According to r²SCAN, rhombohedral Cs10Mo6N15 in R-3c has an elongation of the Wulff shape of 1.039, a Wulff shape flatness of 1, a surface area fraction of the dominant form on the equilibrium crystal shape of 58 %, a weighted surface energy γ̄ (Wulff shape) of 0.51 J/m2, a formation energy ΔEf for a 5 nm crystallite of -0.505 eV atom⁻¹ and a sphericity of the Wulff shape of 0.92.